First-principles data

Formula & Space group & Case & Functional & Result \\
\hline
TeGeO4 & Cmmm & - & PBEsol & hole effective mass (harmonic mean over directions) 0.558 mₑ \\
bismuth monoiodide & F-43m & - & PBE+D3(BJ) & density 5.431 g/cm^3; average distance from each atom to its closest neighbor 3.219 Å; cell parameter a 7.434 Å; minimum nearest-neighbour distance for Bi 3.219 Å \\
NiAs-type iron(II) oxide & - & ε_[11-20] = +4.5%, uniaxial & PBEsol & net magnetic moment μ 0.00 μB per atom \\
GeSSe & - & two-dimensional structure, uniaxial strain of +2.4% in the sheet plane, transverse to the shortest primitive vector & PBE & strain energy per atom 3.696 meV atom⁻¹; uniaxial stress (tension positive) 1.321 N/m \\